First-principles data

formula  space group  functional  remark  result
BaSnS3  R-3c, #167  PBEsol  doubtful  hole mass (harmonic mean over directions) 0.584 m_e
CsHSe3  P21, #4  PBEsol  -  hole mass (harmonic mean over directions) 2.105 m_e; shear modulus (Hill average) 4.69 GPa; Young's modulus (Hill average) 12.17 GPa; Poisson's ratio (Hill average) 0.298; longitudinal speed of sound in a polycrystal 1.991 km/s